Calculations on cubic Ba₂ZnTeO₆ (#225) with r2SCAN0 yield a net moment of 0.00 μB per atom.
Calculations on monoclinic Ca₈N₅ (#12) with r2SCAN meta-GGA (remark: the magnetic order is undecided) yield a net moment of 0.06 μB per atom.
Calculations on tetragonal CuZn₂BO₄ (#121) with HSE06 hybrid DFT yield a net moment of 0.00 μB per atom.
Calculations on Ruddlesden–Popper Na₂Gd₂Ti₃O₁₀ with r2SCAN+U yield a net moment of 0.00 μB per atom.